First-principles data

r2SCAN+rVV10 gives Sc- and P-codoped o-HfO2 (Pca2₁), Sc at 3.12% and P at 3.12% of the cation sublattice (zero stress, single Hf30ScPO64 SQS, lowest-energy unconstrained switching path found, 32 f.u. reversed) (remark: not checked against measurements) a switching barrier of 46.2 meV per formula unit. PBE0-D3(BJ)/SMD//B3LYP-D4 with no outer waters predicts that the aqueous conversion of [Ru(C3H3O4)(H2O)4]⁺ (octahedral, singlet, ligand bound by 2 carboxyl O, protonated at carboxyl O) to [Ru(C3H3O4)(H2O)5]⁺ (octahedral, singlet, ligand bound by 1 carboxyl O, protonated at carboxyl O) (balanced by liquid water; ligand, in any protonation state: malonate) (remark: not checked against measurements) has a standard Gibbs energy change at 25 °C of 6.4 kJ/mol. DFT-r2SCAN predicts that the F-S pair, with F off-centre on a vacant Mo site and S on the Mo site, in cubic molybdenum in #229 (108-site supercell, pair separation 2.60 Å, lattice-site separation 3.15 Å, no common host neighbors, F coordinated by 4 Mo) has a shortest S-Mo distance of 2.39 Å and a displacement of S off the lattice site of 0.77 Å. rev-vdW-DF2 predicts that an ordered monolayer of the thiol C18H38S (R-SH → RS* + H*, R = octadecyl, H* on a surface anion) on uncoated hexagonal La2O3 (0001) (packing density 4.99 molecules/nm², 2 per supercell) (remark: this kind of calculation missed its lab check; such tilts were far too large; includes a rearrangement of the surface) has a mean tilt of the tails from the surface normal of 39 degrees. transition-state theory on rev-vdW-DF2//r2SCAN+rVV10 predicts that the etch step (*N)SiF3 + HCl(g) → *NH + SiClF3(g) (HCl breaking the last Si-N back bond; once the site has reacted with 2 HF) on amorphous Si3N4 functionalized with NH2 (4.3/nm²) and NH (4.3/nm²) (four-coordinate Si site, Si-F = 1.58/1.58/1.58 Å and Si-N = 1.67 Å in the initial state, 1.67 Å bond dissociates, 1.16 nm² periodic cell) (remark: r2SCAN+rVV10 missed its lab check on barriers; a higher saddle may lie on the way; a proton is already shared or passed in the adsorbed state; its edge-sharing tetrahedra may be unusually reactive; one patch of a glass that a learned potential made; one site of one small amorphous model; the surface is metastable, as it has a lower form) has a log10 of the rate constant of crossing the barrier in s⁻¹ (from the adsorbed state, 25 °C) of -10.6, a log10 of the rate constant of crossing the barrier in s⁻¹ (from the adsorbed state, 250 °C) of -0.7 and a log10 of the rate constant of crossing the barrier in s⁻¹ (from the adsorbed state, 600 °C) of 4.5. r2SCAN+rVV10 on rescaled rev-vdW-DF2 geometries gives inward diffusion of N at the stepped Rh(211) surface (the most weakly bound atom of an adsorbed layer of 9.9 N atoms/nm² (7 per cell), with the others left on the surface, from its most stable site on the surface to that up to 2.15 Å deep) (remark: not checked against measurements; the slab may have a lower magnetic state; metastable, as a structure with two adatoms bonded lies lower; a whole plane shifted sideways, so it may depend on the slab's size) an overall barrier (without zero-point energy) of 0.90 eV. r2SCAN+rVV10 predicts that Er-doped polar orthorhombic HfO2 (Pca2₁) with Er on 6.25% of cation sites and charge-compensating vacancies on 1.56% of O sites (ε = 0% (biaxial), (001) film, Hf30Er2O63 SQS supercell, uniform P reversal along the tetragonal-mediated path) (remark: the tetragonal structure is no minimum here, so the path may pass by others; 4f levels left out) has a volume per cation site (at the transition state) of 33.44 Å³ and a calculated band gap (at the transition state) of 4.28 eV. DFT-r2SCAN gives a free-standing [110] nanowire (d = 1.21 nm) of tetragonal Al3Ru2 in #139 (37-atom Al22Ru15 repeat unit, axial transport at 300 K, atomic-sphere projection) (remark: magnetic here, unlike the bulk, perhaps spuriously; functionals differ widely on its moments) a share of the ballistic conductance (on the undercoordinated atoms) of 90.0 %. HISS predicts that interstitial H near the Ge(001)/Al2O3 interface (0.7 Å into the amorphous Al2O3 from interface 1, the upper (001) face of Ge against Al2O3, bonded to 1 O at charge +1, bonded to 1 O at charge -1) (remark: one site in one model; includes a wider rearrangement of the stack; the H stays a proton, with its electrons on the stack's own atoms; its depth differs with its charge; the same calculation in HSE06 missed its lab check) has an effective correlation energy U (charge 0) of -3.34 eV. HSE06 on r2SCAN geometries gives an O atom (bonded to 4 Zn; 2.93 Å from the defect) at an O vacancy holding two H (charge 0; as two H on metals; the missing O was bonded to 4 Zn; nearest metals Zn at 1.9 Å, Zn at 1.9 Å, Zn at 2.3 Å, Zn at 2.4 Å and Zn at 3.1 Å) in amorphous In-Zn-O with In:Zn = 1:5 (remark: such values missed their lab check; a learned potential made the glass) a quadrupole coupling C_Q of ¹⁷O of 2.08 MHz. harmonic transition-state theory on rev-vdW-DF2 gives the reaction HCHO* → CH2* + O* on Ir(111) precovered with 2.9 CH2CHCH2 per nm² (1.03 nm² cell) (remark: this method missed its lab check on clean surfaces' barriers) a log10 of the forward rate constant in s⁻¹ (200 °C) of 2.3, a log10 of the forward rate constant in s⁻¹ (300 °C) of 4.2, a log10 of the forward rate constant in s⁻¹ (400 °C) of 5.5 and a log10 of the backward rate constant in s⁻¹ (300 °C, per site at unit coverages) of 1.7. DFT-r2SCAN predicts that an O atom (bonded to 2 Ga and 1 Zn; 3.49 Å from the defect) at interstitial H (charge -1; as a hydroxyl; nearest metals Zn at 2.3 Å, Zn at 2.4 Å, Ga at 2.6 Å, Zn at 2.8 Å and Ga at 3.1 Å) in amorphous In-Ga-Zn-O (In:Ga:Zn = 1:2:1) (remark: not checked against measurements; a learned potential made the glass; metals trap two of the electrons, and in HSE06 such forms are almost never as stable as charge +1; without the cell's charged background, about 0.2 eV higher per unit of positive charge; with the core hole its sign may differ) has an initial-state O 1s binding-energy shift (relative to its element's mean in the defect-free film) of 0.08 eV and an initial-state O 1s binding-energy shift (relative to the same atom without the defect) of 0.05 eV. DD-RSH-CAM predicts that interstitial Ag in ZrSiO4 in I41/amd (remark: a lower state may be missing; the carriers may be the host's own; this method missed its lab check on levels) has a zero phonon line (electron capture at charge +2) of 5.86 eV, a relaxation energy (electron capture at charge +2) of 1.21 eV, a mean phonon energy (electron capture at charge +2) of 77 meV, a classical barrier to nonradiative capture (electron capture at charge +2) of 4.49 eV, an emission peak if radiative (electron capture at charge +2) of 4.65 eV and an emission width at 300 K (electron capture at charge +2) of 0.75 eV. r2SCAN-D4/SMD//B3LYP-D4 gives the aqueous cleavage of the Al-As bond of AlCl2(H2O)-AsH2 (a cluster model of AlAs) by HBr (3 further explicit waters, etchant at 1 mol/L, its parts already together, direct path with no adduct) (remark: this method missed its lab check; the change with temperature is unreliable; another path, with a much lower barrier, may be taken instead; the metal has fewer neighbors than in many solids, so may react far more easily than its film; the metal may hold too few waters; ωB97M-V's barriers on metals are below measured ones) a log10 of the Eyring rate per bond in s⁻¹ (80 °C, 1 mol/L of preassociated etchant) of 7.2. r2SCAN-D4/SMD//B3LYP-D4 with 12 explicit outer waters predicts that the aqueous equilibrium [WO(OH)3(H2O)2] + C2H2O4 ⇌ [WO(C2O4)(OH)(H2O)2] + 2 H2O (ligand, in any protonation state: oxalate) (remark: not checked against measurements, and ωB97M-V/SMD's mean absolute error on binding constants is 2.5 log units) has a log10 of the equilibrium constant at 25 °C of 5.2. DD-r2SCAN gives the Rh_{i} defect in corundum (aluminium oxide) (minimum-energy configuration at every charge state) (remark: not checked against measurements) a lowest principal value of the elastic dipole (positive if it expands the crystal) (charge +3, Fermi level at the valence band top) of 13.7 eV, a middle principal value of the elastic dipole (positive if it expands the crystal) (charge +3, Fermi level at the valence band top) of 13.7 eV and a highest principal value of the elastic dipole (positive if it expands the crystal) (charge +3, Fermi level at the valence band top) of 60.7 eV. PBEsol ΔSCF on r2SCAN geometries gives the N_{O}–Nb_{Hf} center in monoclinic hafnium dioxide (charge 0, on the O site with 4 Hf at 2.14 to 2.25 Å, atom: Hf with 6 O at 2.04 to 2.25 Å and 1 N at 2.19 Å, 2.2 Å from the defect) (remark: such values missed their lab check, which had only other elements; the frozen core may make Hf's shifts 10 to 20% too large) a core-level Hf 4f binding-energy shift (relative to the perfect crystal) of -0.27 eV. DFT-r2SCAN predicts that Al on Zn's site next to Cu on Zn's site in wurtzite ZnO in P63mc (in its lowest form at each charge) (remark: not checked against measurements) has a relaxation volume (charge +1, Fermi level at the valence band top) of -1.8 Å³, a relaxation volume (charge +1, Fermi level at the conduction band bottom) of -0.2 Å³, a slope of the formation energy with tensile biaxial strain in the (001) plane (charge +1, Fermi level at the valence band top) of 21 meV/%, a slope of the formation energy with tensile strain under uniaxial stress along [100] (charge +1, Fermi level at the valence band top, minimum over orientations) of 1 meV/% and a slope of the formation energy with tensile strain under uniaxial stress along [100] (charge +1, Fermi level at the valence band top, maximum over orientations) of 14 meV/%. PBEsol on HSE06 geometries gives the Tc_{Ti} defect in tetragonal strontium titanium oxide in #140 (charge +2, spin 1/2, about C1 symmetry, nucleus: Ti with 6 O at 1.89 to 2.01 Å, 3.94 Å from the atom with the most spin) (remark: some of the distortion may be the host's own) a net spin on the atom (in its Voronoi cell) of 0.015 electrons. PBEsol on rescaled r2SCAN geometries predicts that a free-standing (101) slab, 0.59 nm thick, of tetragonal molybdenum disilicide in #139 (6-atomic-layer slab, both surfaces Si-terminated, unrelaxed spacing of 0.99 Å to the subsurface Mo layer, ordered N adlayer (7.4 atoms/nm²) on the top surface, T = 300 K, transport along [1-1-1]) (remark: not checked against measurements; partly reconstructed from the ideal cut; functionals differ widely on its moments) has a ballistic conductance per width of 3.47 G₀/nm, a ballistic conductance per cross-sectional area of 0.455 ×10¹⁵ S/m², a ratio to the bulk's ballistic conductance per area of 2.92, a ratio to the bulk's conductivity (at the same constant relaxation time) of 1.49 and a ratio to the clean film's ballistic conductance (along the same crystal direction) of 0.767. PBEsol on r2SCAN geometries predicts that the Ir_{Pd} defect in hexagonal palladium silicide in #189 (energetically preferred site among the inequivalent ones) (remark: not checked against measurements) has a solution energy (against bulk Ir and bulk Pd) of 0.43 eV. HSE06 (partly with r2SCAN force constants) + T-matrix and Boltzmann transport predicts that the Si_{Zn} defect in cubic zinc(II) selenide (1×10²⁰ cm⁻³ of defects in the +2 charge state, neglecting phonon-carrier scattering) (remark: the same calculation in r2SCAN missed its lab check on dopants that give free carriers; the defect's scattering is probably a little low) has a mean phonon-defect scattering rate (0.5 THz) of 0.034 ns⁻¹, a mean phonon-defect scattering rate (1 THz) of 0.73 ns⁻¹, a mean phonon-defect scattering rate (1.5 THz) of 11 ns⁻¹, a mean phonon-defect scattering rate (2 THz) of 75 ns⁻¹ and a mean phonon-defect scattering rate (3 THz) of 81 ns⁻¹. r2SCAN-D4/SMD//B3LYP-D4 with no outer waters predicts that the aqueous conversion of [WO2(C4H3O5)(OH)]²⁻ (distorted octahedral, singlet, ligand bound by 1 alcohol O and 2 carboxyl O) to [WO2(C4H3O5)(OH)(H2O)]²⁻ (octahedral, singlet, ligand bound by 1 alcohol O and 1 carboxyl O) (balanced by liquid water; ligand, in any protonation state: L-malate) (remark: not checked against measurements) has a standard Gibbs energy change at 25 °C of 16.2 kJ/mol. rev-vdW-DF2 predicts that the band of the Si-H stretch of SiH3 bonded to O (the highest in wavenumber of 3 such; one mode per cell) at the reacting site before the step O-H* + O-SiH3* → (O)2SiH2* + H2 (earlier: SiH3(NiPr2) binds at O-H and loses NiPr2 as HNiPr2) on a-InGaZnO4 terminated by OH at an areal density of 6.9 nm⁻² (computational cell 1.2 nm² in area) (remark: one small patch, and a learned potential made the glass) has a mean length of the stretching bonds of 1.491 Å. DFT-r2SCAN gives an O atom (bonded to 2 In and 1 Zn at 1.93 to 2.14 Å) in amorphous In-Zn-O with In:Zn = 5:1 (defect-free, melt-quenched sample 4) (remark: such values missed their lab check; a learned potential made the glass) a quadrupole coupling C_Q of ¹⁷O of 1.80 MHz and a field-gradient asymmetry η of 0.83. DFT-HSE06 gives the Ga_{Si}–Ge_{Si} center in alpha-quartz silicon dioxide in #154 (charge +1, spin 1, about C1 symmetry, nucleus: O with 1 Ge at 1.83 Å and 1 Ga at 1.95 Å, with the most spin) a net p spin on the atom (in its PAW sphere) of 0.711 electrons. optB88-vdW//rev-vdW-DF2 gives the reaction SiH3N(CH3)2* → N(CH3)2* + SiH3* on Si-terminated CoSi2(111) precovered with 3.4 acac per nm² (1.49 nm² cell, acac: acetylacetonate) (remark: the same calculation in rev-vdW-DF2 missed its lab check on clean surfaces' barriers; the layer has a lower arrangement that the search missed; the surface itself rearranges; counts from the reactant's rearranged layer; the top may be too high, as its layer is in a higher form than the reactant's; it binds differently on the clean surface; the clean surface's cell may differ in width; the clean surface's value is doubtful) an energy of the transition state less that on the clean surface, both relative to the gas of 1.49 eV. ωB97M(2) with measured sublimation enthalpies and rev-vdW-DF2's formation energy of the solid predicts that the reaction Co(iPr-amd)2(g) + SiH3CH3(g) → CoSi(s) + 4 CH3CCH(g) + 2 CH3CN(g) + 1/2 C2H4(g) + 8 H2(g) + N2(g) (iPr-amd: N,N'-diisopropylacetamidinate) (remark: the same calculation in ωB97M-V missed its lab check) has a reaction enthalpy at 298 K of 10.52 eV. r2SCAN+rVV10//rev-vdW-DF2 predicts that Al(CH3CH(CH2)CH3)2(Cp)* → Al(CH3CH(CH2)CH3)(Cp)* + CH3CH(CH2)CH3* on the Al/Ru-terminated RuAl(110) surface (remark: the same calculation in rev-vdW-DF2 missed its lab check; an adsorbate's ring lies on the surface, and has nearly left its metal; the barrier may be too low, as DFT didn't follow the whole path; the slab's lower magnetic state isn't used) has an activation barrier from the adsorbed reactant of 0.70 eV. DFT-PBEsol predicts that Ru randomly substituted for Ni in orthorhombic nickel monosilicide in #62 (c = 3.1/100 per lattice site, or 6% relative to Ni sites only) has a typical distance from Ru to the nearest Ru of 4.03 Å, a typical distance from Ru to the nearest Ni of 2.70 Å, a typical distance from Ru to the nearest Si of 2.32 Å, a typical distance from Ni to the nearest Ni of 2.66 Å, a typical distance from Ni to the nearest Si of 2.27 Å and a typical distance from Si to the nearest Si of 2.64 Å. PBEsol on r2SCAN geometries gives Bi diffusion via vacancies in cubic AlSc in #221 (starting from Bi_Sc + V_Sc, lowest-energy pair with Bi moved to the Al site) (remark: the same calculation in r2SCAN missed its lab check; the whole cell distorts, so it may depend on the cell's size; may not be converged with the cell's size; an upper bound) an activation energy of diffusion at a fixed vacancy concentration of 0.98 eV. DFT-r2SCAN predicts that Hf_Mg-doped MgZnO2 (Pmc2_1, 3.12% of Mg sites, 6.6×10^20 cm^-3) (ordered alloy, periodically repeated neutral dopants, lattice constants fixed at the undoped r2SCAN values, no SOC) (remark: the same calculation in HSE06 missed its lab check) has a rise of the absorption edge (undoped host with as many electrons in rigid bands) of 1.109 eV, an optical effective mass (undoped host with as many electrons in rigid bands) of 0.506 m_e and a unscreened plasma energy (undoped host with as many electrons in rigid bands) of 1.90 eV.